Calculated properties

| crystal | space group | system | theory | remark | formation energy [eV] |
|---|---|---|---|---|---|
| cadmium mercury zinc telluride CdHg2Zn3Te6 | Cm | neutral Hg interstitial, 36-atom cell, from the pure elements | PET-OMat-S (machine-learned potential) | - | 1.46 |
| CsKCdSn intermetallic | Amm2 | neutral Cs interstitial, 32-atom cell, from the pure elements | optPBE-vdW | doubtful: it includes the strain energy of another functional's geometry | 0.73 |
| Li2BaSrSb2 | P-3m1 | neutral Sr-on-Ba antisite, 24-atom cell, from the pure elements | LDA | doubtful: it includes the strain energy of another functional's geometry | 0.21 |
| BaMnCO3F2 | P63/m | neutral Ba vacancy, 48-atom cell, from the pure elements | PBEsol | - | 5.86 |
| cesium magnesium iodide Cs2MgI4 | I4/mmm | neutral vacancy on the Mg sublattice, 35-atom cell, from the pure elements | PBEsol | - | 4.61 |
| V2Pt9Ag intermetallic | P4/mmm | neutral vacancy on the Pt sublattice (site 2 of 4), 24-atom cell, from the pure elements | PBEsol | - | 1.87 |
| Ir4CuGa3 intermetallic | I4/mmm | neutral Cu-on-Ga antisite (8-fold site), 32-atom cell, from the pure elements | HSE06 | doubtful: it includes the strain energy of another functional's geometry | 2.16 |
| hafnium platinum sulfide Hf3PtS8 | - | neutral Pt-on-Hf antisite (site 1 of 2) in a sheet, 36-atom cell, from the pure elements | vdW-DF2 | doubtful: it includes the strain energy of another functional's geometry | 4.26 |
| YTi3Pd12 intermetallic | P4/mmm | neutral vacancy on the Pd sublattice (site 2 of 5), 32-atom cell, from the pure elements | PBEsol | - | 2.34 |
| Ba8AgAs5 | I-4 | neutral Ag-on-As antisite (site 1 of 2), 28-atom cell, from the pure elements | MS0 | doubtful: it includes the strain energy of another functional's geometry | 2.95 |
| MgAg2SiS4 | I-42m | neutral vacancy on the Mg sublattice, 32-atom cell, from the pure elements | PET-OMat-S+D3(BJ) (machine-learned potential) | - | 3.89 |
| Ba2F2BrI | P4mm | neutral F interstitial, 24-atom cell, from the pure elements | MS1 | doubtful: it includes the strain energy of another functional's geometry | -0.96 |
| yttrium zirconium oxide Y2ZrO5 | C2/c | neutral Y interstitial, 32-atom cell, from the pure elements | r²SCAN | - | 3.68 |
| Nb4W2RuCu | R-3m | neutral Nb vacancy (next to 3 Cu, 1 Ru and 4 W), 32-atom cell, from the pure elements | r²SCAN | - | 3.51 |
| CsZnAs | P-6m2 | neutral As interstitial, 36-atom cell, from the pure elements | SOGGA | doubtful: it includes the strain energy of another functional's geometry | 1.11 |
| In4PSb3 | R3m | neutral Sb interstitial, 32-atom cell, from the pure elements | HSE06 | doubtful: it includes the strain energy of another functional's geometry | 2.30 |
| InGaSTe | Pm | neutral vacancy on the In sublattice (next to 1 In and 3 Te), 32-atom cell, from the pure elements | HSE06 | doubtful: it includes the strain energy of another functional's geometry | 2.63 |
| Mg9In4 intermetallic | I4/m | neutral Mg-on-In antisite, 39-atom cell, Mg-rich | r2SCAN+SOC | doubtful: it includes the strain energy of another functional's geometry | 0.03 |
| InGa6P2As5 | Cm | neutral vacancy on the Ga sublattice (site 1 of 6), 28-atom cell, from the pure elements | LDA | doubtful: it includes the strain energy of another functional's geometry | 3.64 |
| Ba2Zn4InGe3 | P-4m2 | neutral Zn vacancy (site 1 of 3), 30-atom cell, from the pure elements | PET-OMat-S (machine-learned potential) | - | 0.83 |
| Sn3GeSi2N8 | R3m | neutral Si-on-N antisite (next to 1 Ge), 28-atom cell, from the pure elements | r2SCAN+rVV10 | - | 7.61 |
| titanium antimonide Ti11Sb5 | C2 | neutral N at an interstitial site, 32-atom cell, Sb-rich | GAM | doubtful: it includes the strain energy of another functional's geometry | -0.72 |
| barium calcium fluoride Ba3CaF8 | I4/mmm | neutral vacancy on the Ba sublattice (site 1 of 2), 24-atom cell, from the pure elements | SevenNet-0 (machine-learned potential) | - | 12.43 |
| Ga6AlAsSb6 | Imm2 | neutral Al-on-Sb antisite (site 3 of 3), 28-atom cell, from the pure elements | PBEsol | doubtful | 1.73 |
| yttrium aluminum germanide YAlGe | I4/mmm | neutral Ge-on-Al antisite, 30-atom cell, from the pure elements | HSE06 | doubtful: it includes the strain energy of another functional's geometry | 0.57 |
| TaWS2Se2 | - | neutral S vacancy (next to 2 Ta and 1 W) in a sheet, 36-atom cell, from the pure elements | SevenNet-l3i5 (machine-learned potential) | - | 2.55 |
| TaCo2Al5 intermetallic | I4/mmm | neutral vacancy on the Ta sublattice, 40-atom cell, from the pure elements | MS-B86bl | doubtful: it includes the strain energy of another functional's geometry | 1.37 |
| ZrSn3S7Se | Pm | neutral S vacancy (site 6 of 7), 36-atom cell, from the pure elements | LDA | doubtful: it includes the strain energy of another functional's geometry | 1.55 |
| SnGe4Si9 | R3m | neutral vacancy on the Ge sublattice (next to 1 Ge and 3 Si), 42-atom cell, from the pure elements | HSE06 | doubtful: it includes the strain energy of another functional's geometry | 3.10 |
| Ba2MgZn3Ga4 | P-4m2 | neutral Zn vacancy (5-fold site), 30-atom cell, from the pure elements | HSE06 | doubtful: it includes the strain energy of another functional's geometry | 1.19 |
| SrPb2O2Cl2 | C2/m | neutral vacancy on the Sr sublattice, 28-atom cell, from the pure elements | r²SCAN | doubtful: it includes the strain energy of another functional's geometry | 8.19 |
| AuCu3Al2 intermetallic | C2/c | neutral vacancy on the Al sublattice, 48-atom cell, from the pure elements | r²SCAN | - | 1.46 |